At the r2SCAN+rVV10 level, the (010) monoclinic Li₃PaS₄ surface in P2/c, no. 13 (remark: about 1.4 eV less on a face of like energy) shows a semilocal electron affinity of 4.29 eV and a semilocal ionisation energy of 6.27 eV.

According to r2SCAN+rVV10, the (20-1) face of monoclinic La₂O₂(SO₄) in C2/c, no. 15 has a semilocal electron affinity of 1.27 eV and a semilocal ionisation energy of 6.55 eV.

According to r2SCAN+rVV10, the (110) cubic TlF surface in Pm-3m, no. 221 (remark: a learned potential puts a cut that couldn't be used 0.12 J/m² lower; the crystal distorts in a learned potential) has a semilocal electron affinity of 3.78 eV and a semilocal ionisation energy of 5.21 eV.

According to r2SCAN+rVV10, the (011) monoclinic Y₂OS₂ surface in P2₁/c, no. 14 (remark: about 0.7 eV more on a face of like energy) has a semilocal electron affinity of 2.76 eV and a semilocal ionisation energy of 5.67 eV.